Calculated properties

[rVV10] Hf4S3Se3Te2 (P3m1, no. 156): mean atomic volume = 26.2 Å³/atom
[DFT-r2SCAN] Sc2IrNi3 (R-3m, no. 166): mean atomic volume = 14.2 Å³/atom